First-principles data

When Fm-3m Na2S(110) on Pm-3m SrTiO3(100), fit 4 is calculated with r2SCAN+rVV10 with HSE06 band edges, the valence band offset (Na2S relative to SrTiO3) is 1.10 eV and the conduction band offset (Na2S relative to SrTiO3) is 1.35 eV.